Simulation summary

Calculations on Al3AsSb2 [No. 186] with HISS yield a calculated smallest direct gap of 1.378 eV and a hole mass (harmonic mean over directions) of 0.262 m_e.
Calculations on SrAu2As2 [I4/mmm] with PBEsol yield a volume of 22 Å³/atom.
With HSE06, we obtain for BaLuIn2 [No. 123] (remark: without LO-TO splitting) a top optical phonon of 107 cm-1.
With GW (G0W0 from r2SCAN), we obtain for ordered Mg0.5Hg0.5Te [No. 115] a calculated band gap of 1.5 eV.
Calculations on Si7C5 [No. 157] with LDA yield an energy of formation of 0.0 eV/atom.
Calculations on ZrV2S3Se3 [No. 156] with r2SCAN+D3(BJ) yield a net moment of 0.2 μB/atom.
With HSE06, we obtain for GaB2As3 [No. 119] a calculated band gap of 1.2 eV.
With HSE06, we obtain for stannite Cu2ZnSiSe4 (remark: doubtful: it includes the strain energy of another functional's geometry) an energy of formation of -0.5 eV/atom.
Calculations on Ca3In2Ge [No. 65] with HSE06 yield a calculated band gap of 0.0 eV.
Calculations on ordered Al0.25In0.75Sb0.25As0.75 [No. 6] with PBEsol yield a bulk modulus of 54 GPa.
With PET-OMat-S+D3(BJ) (machine-learned potential), we obtain for CoGa2Se4 [I-42m] (+0.75% biaxial strain in the (001) plane) a highest zone-centre vibration of the computed cell of 275.3 cm⁻¹, an energy relative to the unstrained cell of 0.530 meV/atom and a mean in-plane stress, positive in tension of 0.494 GPa.
With WC, we obtain for SrAl2Te4 [No. 97] (ε_biax = -2.25% in the (001) plane, all other strains zero) a calculated smallest direct gap of 1.511 eV.
With HSE06, we obtain for PtAu5 [No. 12] (pressurized to 12 GPa) a volume of 16 Å³/atom.
With r2SCAN+D3(BJ), we obtain for HfZrSnS6 [No. 8] ((001) biaxial strain, ε = +1%) (remark: without LO-TO splitting) a top optical phonon of 336 cm-1.
Calculations on B20 PdAl with PBEsol yield a shear modulus (Hill average) of 74.29 GPa, a Young's modulus (Hill average) of 194.1 GPa, an elastic constant C11 of 270.3 GPa, an elastic constant C12 of 115.5 GPa, an elastic constant C44 of 72.28 GPa and a Poisson's ratio (Hill average) of 0.306.
Calculations on Sm2ZnGa [No. 123] with HSE06 yield a calculated band gap of 0.0 eV.
Calculations on NaZnTeH [No. 166] with r2SCAN+D4 yield a mean electron mass of 0.31 m_e.
Calculations on AuAlSe2 [No. 84] with LDA yield an elastic constant C13 of 9.93 GPa, an elastic constant C33 of 63.25 GPa, an elastic constant C44 of 4.54 GPa, a Poisson's ratio (Hill average) of 0.334, a longitudinal speed of sound in a polycrystal of 2.251 km/s and a transverse speed of sound in a polycrystal of 1.123 km/s.
Calculations on Cd2SnSe4 [No. 121] with TASK yield a mean electron mass of 0.28 m_e.
Calculations on KTlSe3 [No. 36] with LDA (remark: doubtful: the gap is so narrow that the bands may be inverted) yield a hole mass (harmonic mean over directions) of 0.912 m_e.
Calculations on HfW [No. 11] with HSE06 yield a volume of 19 Å³/atom.
Calculations on Sr2Li2MgO2Se2 [I4/mmm] with r2SCAN yield a static permittivity of 12.
With r2SCAN+SOC, we obtain for Mo5WH6 [No. 189] a calculated band gap of 0.0 eV.
Calculations on YSbOS2 [No. 129] (in the BiSbOS2 lattice) with r2SCAN+D3(BJ) yield a mean distance to the nearest neighbour of 2.410 Å and a mean distance from the Y site to its 4 nearest neighbours of 2.244 Å.